Computed values

Formula; Symmetry; Theory; Result
CdTe (100) [F-43m] on top of SrSi6N8 (100) [Imm2]; -; r2SCAN+rVV10; "work of separation 1.13 J/m²; shortest distance across 2.13 Å; interface dipole 0.436 eV"
Mn7Ni8Be; Pm-3m; r²SCAN; "density 7.46 g/cm³; energy above competing phases 40 meV/atom; cohesive energy 4.25 eV/atom; states at Fermi level 0.44 per eV per atom"